The (001) surface of Mn2B5 in C2/m (without spin polarization) was studied in DFT (PBEsol), where its specific surface energy equals 2.82 J/m2.
Within r2SCAN+rVV10, the (010) surface of ScSn2SbS6 in P21 is found to have a specific surface energy of 0.23 J/m2.
The (100) surface of TaRhCu in Cmcm was studied in r2SCAN meta-GGA, where its specific surface energy equals 2.17 J/m2.
The (102) surface of sulfur in Pnnm was studied in r2SCAN+D4, where its specific surface energy equals 0.12 J/m2.